Calculated properties

Formula; Space group; Theory; Real part ε1 of the complex permittivity for 633 nm light; Imaginary part of the dielectric function at 633 nm
PtZrSr; P4/nmm; r²SCAN; -0.74; 18
Rh₉La₂B₆; P6/mmm; r²SCAN; 2.5; 18
Sc2RhGa5; I4/mmm; r²SCAN; -5.0; 24
Rh₂LaGe; Cmcm; r²SCAN; 3.9; 21
Ni4Cu2Si7; C2/m; r²SCAN; 5.2; 16
Mg2RhIn; P63/mmc; r²SCAN; -1.2; 13
CuSb; Cmcm; r²SCAN; -9.4; 11
GaIn₄Mg₃; I4/mmm; r²SCAN; -38; 20